{"compound": "Ba2SrAg2", "space_group": "P4/mbm", "method": "r²SCAN", "C_abs/V of a small sphere in water (400–700 nm) [μm²/μm³]": 38, "C_abs/V of a small sphere in water (700–1350 nm) [μm²/μm³]": 6.8}
{"compound": "trigonal VTiCAs", "space_group": "P-3m1, trigonal", "method": "r²SCAN", "C_abs/V of a small sphere in water (400–700 nm) [μm²/μm³]": 15, "C_abs/V of a small sphere in water (700–1350 nm) [μm²/μm³]": 4.7}
{"compound": "hexagonal Ru3Tc", "space_group": "P63/mmc, hexagonal", "method": "r²SCAN", "C_abs/V of a small sphere in water (400–700 nm) [μm²/μm³]": 5.1, "C_abs/V of a small sphere in water (700–1350 nm) [μm²/μm³]": 3.2}
{"compound": "TaPt9Al2", "space_group": "P4/mmm", "method": "r²SCAN", "C_abs/V of a small sphere in water (400–700 nm) [μm²/μm³]": 8.3, "C_abs/V of a small sphere in water (700–1350 nm) [μm²/μm³]": 2.7}
{"compound": "tetragonal MgCa3", "space_group": "P4/mmm, tetragonal", "method": "r²SCAN", "C_abs/V of a small sphere in water (400–700 nm) [μm²/μm³]": 58, "C_abs/V of a small sphere in water (700–1350 nm) [μm²/μm³]": 5.1}
{"compound": "YMgGaGe2", "space_group": "P3m1", "method": "r²SCAN", "C_abs/V of a small sphere in water (400–700 nm) [μm²/μm³]": 9.5, "C_abs/V of a small sphere in water (700–1350 nm) [μm²/μm³]": 3.1}
{"compound": "Rh2IrZn8", "space_group": "Immm", "method": "r²SCAN", "C_abs/V of a small sphere in water (400–700 nm) [μm²/μm³]": 19, "C_abs/V of a small sphere in water (700–1350 nm) [μm²/μm³]": 5.4}
{"compound": "LaY5Al6", "space_group": "Immm", "method": "r²SCAN", "C_abs/V of a small sphere in water (400–700 nm) [μm²/μm³]": 12, "C_abs/V of a small sphere in water (700–1350 nm) [μm²/μm³]": 2.9}
{"compound": "monoclinic ordered CaAuIn1.5Ga0.5", "space_group": "Cm, monoclinic", "method": "r²SCAN", "C_abs/V of a small sphere in water (400–700 nm) [μm²/μm³]": 13, "C_abs/V of a small sphere in water (700–1350 nm) [μm²/μm³]": 5.7}
{"compound": "tetragonal AgCu4Mg5", "space_group": "P4/mmm, tetragonal", "method": "r²SCAN", "C_abs/V of a small sphere in water (400–700 nm) [μm²/μm³]": 11, "C_abs/V of a small sphere in water (700–1350 nm) [μm²/μm³]": 3.0}
{"compound": "Sc2Ni3Al5", "space_group": "Cmc21", "method": "r²SCAN", "C_abs/V of a small sphere in water (400–700 nm) [μm²/μm³]": 17, "C_abs/V of a small sphere in water (700–1350 nm) [μm²/μm³]": 5.9}
{"compound": "MgNi6In5", "space_group": "Immm", "method": "r²SCAN", "C_abs/V of a small sphere in water (400–700 nm) [μm²/μm³]": 19, "C_abs/V of a small sphere in water (700–1350 nm) [μm²/μm³]": 10}